Calculated properties

InGaZnO4 (amorphous), O atom (bonded to 2 Ga and 1 Zn; 3.84 Å from the defect) at an O vacancy (charge 0; the missing O was bonded to 1 Ga and 2 Zn; nearest metals Zn at 1.6 Å, Ga at 1.7 Å, Zn at 1.8 Å, Zn at 2.7 Å and Zn at 3.3 Å) by HSE06 on r2SCAN geometries (remark: such values missed their lab check; a learned potential made the glass) -> ¹⁷O QCC (C_Q) 5.25 MHz